Simulation summary

Task: estimate the WC result for CaPbHgO2Cl2 (space group Cm).
Answer: average electron effective mass 0.67 m_e

Task: estimate the r²SCAN+rVV10 result for rubidium tantalum telluride (Rb₃TaTe₄) (space group I4̄3m) (+1.2% biaxial strain in the (001) plane).
Answer: average electron effective mass 0.82 m_e

Q: What does optB86b-vdW give for CsNaInBi intermetallic (space group R3m)?
A: The average electron effective mass is 0.34 m_e.

Task: estimate the DFT (PBEsol) result for strontium hafnium tin oxide (Sr₂HfSnO₆) (space group Fm3̄m) (at 10 GPa).
Answer: average electron effective mass 0.35 m_e